{"formula": "wz-AlN with In on 8.33% of all cation sites, added plane by plane to adjacent (0001) layers", "case": "stress-free Al44In4N48 supercell, lowest-barrier unconstrained polarization reversal pathway found in 48 f.u.", "xc": "DFT-LDA", "remark": "not checked against measurements", "switching barrier [meV per formula unit]": 97.6}
{"formula": "polar orthorhombic (Pca21) Hf0.5Zr0.5O2 with Ca on 3.12% of the cation sites and compensating vacancies on 1.56% of the O sites", "case": "(001) film at -3% biaxial strain, one quasi-random Zr16Hf15CaO63 cell, uniform polarization reversal through the tetragonal structure", "xc": "r²SCAN", "remark": "not checked against measurements", "switching barrier [meV per formula unit]": 53.6, "energy of the reversed state relative to the start, with the dopants left in place [meV per formula unit]": 23.4, "spontaneous polarization (half the charge switched along c) [μC/cm²]": 56.3}
{"formula": "polar Pca2₁ Hf0.5Zr0.5O2 containing Ga on 12.5% of cation sites together with compensating O-site vacancies on 3.12% of O sites", "case": "cell relaxed to zero stress, single Hf14Zr14Ga4O62 SQS, all units switched together through Pbcm, oxygen penetrating the cation planes", "xc": "GGA-PBEsol", "remark": "not checked against measurements; includes an atom's hop to another site", "switching barrier [meV per formula unit]": 137.8, "energy of the reversed state relative to the start, with the dopants left in place [meV per formula unit]": 16.1, "spontaneous polarization (half the charge switched along c) [μC/cm²]": 75.5}
{"formula": "AlN (wurtzite), Yb content 8.33% of cation sites", "case": "stress-free, one Al44Yb4N48 SQS, most favourable unconstrained ferroelectric reversal path identified in a cell of 48 f.u.", "xc": "r²SCAN", "remark": "not checked against measurements", "switching barrier [meV per formula unit]": 71.8}
{"formula": "Al0.83Sc0.17N (wurtzite), Gd content 16.7% of cation sites", "case": "σ = 0, Al32Sc8Gd8N48 SQS (one configuration), homogeneous P reversal, wurtzite → h-BN-like → inverted wurtzite", "xc": "r²SCAN", "remark": "not checked against measurements", "switching barrier [meV per formula unit]": 183.8, "energy of the reversed state relative to the start, with the dopants left in place [meV per formula unit]": -13.2}
{"formula": "wurtzite Al0.67Sc0.33N with Ti on 6.25% of the cation sites and compensating vacancies on 2.08% of the cation sites", "case": "stress-free, one quasi-random Al28Sc16Ti3N48 cell, lowest unconstrained path found for polarization reversal in 48 formula units", "xc": "r²SCAN", "remark": "not checked against measurements", "switching barrier [meV per formula unit]": 42.2}
{"formula": "Pca21-phase ZrO2 doped with 3.12% Al and 3.12% Ga (cation-site basis) and containing 1.56% compensating O vacancies (O-site basis)", "case": "mechanically free, single SQS configuration Zr30AlGaO63, uniform polarization flip, spacer layers turn polar and polar layers turn into spacers", "xc": "HSE06 on r2SCAN+rVV10 geometries", "remark": "not checked against measurements", "switching barrier [meV per formula unit]": 25.3}
{"formula": "titanium-doped wurtzite Al0.67Sc0.33N (12.5% of the cation sites) with 4.17% compensating cation vacancies", "case": "stress-free, one Al24Sc16Ti6N48 SQS, most favourable unconstrained ferroelectric reversal path identified in a cell of 48 f.u.", "xc": "r²SCAN", "remark": "not checked against measurements; the saddle is unconfirmed", "switching barrier [meV per formula unit]": 18.6}
{"formula": "Pca2₁ Hf0.5Zr0.5O2", "case": "(001) film, -1% biaxial strain, Hf16Zr16O64 SQS cell, homogeneous polarization switching with polar and spacer layers interchanged", "xc": "HSE06 on r2SCAN+rVV10 geometries", "remark": "not checked against measurements", "switching barrier [meV per formula unit]": 61.1}
{"formula": "AlN (wurtzite), Nd content 8.33% of cation sites", "case": "stress-free, one Al44Nd4N48 SQS, most favourable unconstrained ferroelectric reversal path identified in a cell of 48 f.u.", "xc": "GGA-PBEsol", "remark": "not checked against measurements", "switching barrier [meV per formula unit]": 66.3}
{"formula": "polar orthorhombic Hf0.5Zr0.5O2 (space group Pca2_1) with 12.5% of the cations replaced by Sc and 12.5% by Ta", "case": "zero external stress, single Hf12Zr12Sc4Ta4O64 SQS cell, concerted ferroelectric switching via tetragonal geometry", "xc": "r²SCAN", "remark": "not checked against measurements", "switching barrier [meV per formula unit]": 72.0, "energy of the reversed state relative to the start, with the dopants left in place [meV per formula unit]": -1.2, "spontaneous polarization (half the charge switched along c) [μC/cm²]": 52.2}
{"formula": "polar orthorhombic (Pca21) HfO2 with Ti on 6.25% of the cation sites", "case": "(001) film at -3% biaxial strain, one quasi-random Hf30Ti2O64 cell, lowest unconstrained path found for polarization reversal in 32 formula units", "xc": "r2SCAN+rVV10", "remark": "not checked against measurements; the path passes a structure below both polar states", "switching barrier [meV per formula unit]": 27.7}